Formula; System; Functional; Remark; log10 of the equilibrium fractional coverage by the intact molecule at 250 °C, ignoring reactions
amorphous SiO2 with 4.1 OH per nm²; butylsilane adsorbed, 1.45 nm² cell, gas at 10 Pa; transition-state theory on rev-vdW-DF2//r2SCAN+rVV10; "not checked against measurements; one patch of a glass that a learned potential made; the slab has a lower form"; -7.5